DFT results

lone Ag atom on free-standing defective graphene with a two-atom vacancy
functional: RPBE on r2SCAN+rVV10 geometries
remark: not checked against measurements; a trap on the path costs more to leave; leaving the opening costs more
trans-sheet penetration energy barrier measured from the as-landed position: 0.46 eV

aqueous cleavage of the Si-N bond of Si(OSi(OH)3)(OH)2-NHSiH3 (a cluster model of nitride with silica on it) by water (helped by H3PO4), 3 further explicit waters, etchant at 1 mol/L, associative path
functional: ωB97M-V/SMD//B3LYP-D4
remark: this method missed its lab check; ωB97M-V's Si-N barriers are far below those from measured etch rates
gas-phase electronic contribution to ΔG‡ at 25 °C: -112.5 kJ mol⁻¹
continuum solvation contribution to ΔG‡ at 25 °C: 61.1 kJ mol⁻¹
zero-point correction to the Gibbs free energy barrier at 25 °C: 23.8 kJ mol⁻¹
thermal correction to ΔH‡ at 25 °C (ZPE not included): -7.1 kJ mol⁻¹
entropic component of the activation free energy (−TΔS, 25 °C): 73.8 kJ mol⁻¹